Computed values

AgLiSe [Cmme, No. 67] / DFT-PBEsol / bulk modulus B0: 35 GPa
ZrY2N3 [P-3m1, No. 164] / DFT-PBEsol / bulk modulus B0: 203 GPa